Calculated properties

- wurtzite AlN, aluminum-site lithium (Li_Al), net spin 2 μB at charge 0 and 1 μB at charge -1: r2SCAN mass-weighted displacement ΔQ between charge states 0 and -1 1.01 amu^½ Å, maximum atomic displacement between charge states 0 and -1 0.13 Å
- diamond cubic Si (space group Fd3̄m), interstitial carbon complexed with zinc at a substitutional site (Cᵢ–Zn_Si), net spin 1 μB at charge +1 and 0 μB at charge 0: DD-r²SCAN (remark: it has rearranged away from the named sites; the same atoms are lower as another defect) mass-weighted displacement ΔQ between charge states +1 and 0 4.47 amu^½ Å, maximum atomic displacement between charge states +1 and 0 0.47 Å
- beta-Si3N4 (space group P63/m), C on Si's site next to Hf on Si's site, net spin 0 μB at charge -2 and 1 μB at charge -3: r2SCAN (remark: it has rearranged away from the named sites) mass-weighted displacement ΔQ between charge states -2 and -3 1.24 amu^½ Å, maximum atomic displacement between charge states -2 and -3 0.14 Å
- HfZrO4 (space group Pc), vacancy of O next to a vacancy of O, on the O site with 2 Hf + 1 Zr neighbours at a mean 2.11 Å and the O site with 2 Hf + 2 Zr neighbours at a mean 2.19 Å, net spin 1 μB at charge -1 and 0 μB at charge -2, in a metastable form at charge -1: DD-r²SCAN (remark: one charge is never the lowest (negative U)) mass-weighted displacement ΔQ between charge states -1 and -2 4.98 amu^½ Å, maximum atomic displacement between charge states -1 and -2 0.45 Å